Calculated properties

formula & space group & system & functional & result \\
\hline
monoclinic Ag2 Se3 Te1 & Cc, monoclinic & (001) surface, terminated by 2 Se over Ag$_{2}$Te and, on the other side, terminated by Se over Ag$_{2}$Te & r2SCAN+rVV10 & surface energy averaged over both terminations 0.49 J/m²; average of the principal surface stresses (mean of both faces, tension positive) 0.3 N/m \\
Hf3B4 & Immm & (101) surface, ending in B over Hf and B and, on the other side, ending in Hf over B and B & r²SCAN & surface energy averaged over both terminations 3.33 J/m²; average of the principal surface stresses (mean of both faces, tension positive) 4.2 N/m \\
rhombohedral As1 Bi2 Te1 & R$\bar{3}$m, rhombohedral & (0001) surface, terminated by Te over Bi and, on the other side, terminated by Bi over As & r2SCAN+rVV10 & surface energy averaged over both terminations 0.46 J/m²; average of the principal surface stresses (mean of both faces, tension positive) 0.9 N/m \\
rhombohedral Al1 Fe4 Si2 V1 & R$\bar{3}$m, rhombohedral & (0001) surface, terminated by Al over Fe and, on the other side, terminated by Fe over Si & r²SCAN & surface energy averaged over both terminations 3.11 J/m²; average of the principal surface stresses (mean of both faces, tension positive) 2.7 N/m \\
tetragonal C1 Fe1 Mg1 Y2 & P4/mmm, tetragonal & (001) surface, terminated by Y$_{2}$C over MgFe and, on the other side, terminated by MgFe over Y$_{2}$C & r²SCAN & surface energy averaged over both terminations 1.44 J/m²; average of the principal surface stresses (mean of both faces, tension positive) 2.2 N/m \\
defect chalcopyrite ZnGa2Te4 & I-4 & (001) surface, ending in half a plane of Ga over 2 Te & r2SCAN+rVV10 & surface energy averaged over both terminations 0.63 J/m²; offset of the empty surface band minimum below the bulk CBM 0.36 eV; average of the principal surface stresses (mean of both faces, tension positive) 1.0 N/m \\
ZrTi3Sb4 & R3 & (11-20) surface, ending in half a plane of Sb over TiSb and, on the other side, ending in half a plane of Sb over Sb and ZrSb & r²SCAN & surface energy averaged over both terminations 1.14 J/m²; average of the principal surface stresses (mean of both faces, tension positive) 2.2 N/m \\
cubic Ag2 Pd3 S1 & P4$_{1}$32, cubic & (110) surface, terminated by Ag$_{2}$S over 2 Pd and, on the other side, terminated by 2 Ag over 2 Pd & r²SCAN & surface energy averaged over both terminations 1.02 J/m²; average of the principal surface stresses (mean of both faces, tension positive) 1.2 N/m \\
A15 Cr$_{3}$Ir & - & (110) surface, terminated by Cr over Cr and Ir and, on the other side, terminated by Cr over Ir & r²SCAN & surface energy averaged over both terminations 2.44 J/m²; average of the principal surface stresses (mean of both faces, tension positive) -1.2 N/m \\
tetragonal Sc5 Si1 Te4 & I4/m, tetragonal & (100) surface, terminated by ScTe over ScSi and, on the other side, terminated by Te over Sc & r²SCAN & surface energy averaged over both terminations 0.65 J/m²; average of the principal surface stresses (mean of both faces, tension positive) 1.1 N/m \\
C15 HfFe$_{2}$ & Fd$\bar{3}$m, cubic & (110) surface, terminated by half a layer of Fe over HfFe & r²SCAN & surface energy averaged over both terminations 2.70 J/m²; average of the principal surface stresses (mean of both faces, tension positive) 1.5 N/m \\
rhombohedral Fe6 Ge4 Sc1 & R$\bar{3}$m, rhombohedral & (10$\bar{1}$1) surface, terminated by Sc over Fe and, on the other side, terminated by FeGe over Ge & r²SCAN & surface energy averaged over both terminations 1.53 J/m²; average of the principal surface stresses (mean of both faces, tension positive) 2.0 N/m \\
orthorhombic Ag2 Cd1 Se2 Si1 Te2 & Fmm2, orthorhombic & (101) surface, terminated by Se over CdSi and, on the other side, terminated by 2 Te over Se & r2SCAN+rVV10 & surface energy averaged over both terminations 0.45 J/m²; average of the principal surface stresses (mean of both faces, tension positive) 0.0 N/m \\
tetragonal Ge1 V1 Zr1 & I4/mmm, tetragonal & (101) surface, terminated by half a layer of Zr over V and, on the other side, terminated by half a layer of Zr over Ge & r²SCAN & surface energy averaged over both terminations 2.51 J/m²; average of the principal surface stresses (mean of both faces, tension positive) 1.5 N/m \\
rhombohedral P2 Se6 Zr1 & R3, rhombohedral & (0001) surface, terminated by 3 Se over P & r2SCAN+rVV10 & surface energy averaged over both terminations 0.13 J/m²; cleavage energy per unit area 16.1 meV/Å²; average of the principal surface stresses (mean of both faces, tension positive) -0.1 N/m \\
cubic Dy4 Mg1 Rh1 & F$\bar{4}$3m, cubic & (100) surface, terminated by 2 Rh over 2 Dy and, on the other side, terminated by 2 Mg over Dy & r²SCAN & surface energy averaged over both terminations 1.16 J/m²; average of the principal surface stresses (mean of both faces, tension positive) 0.4 N/m \\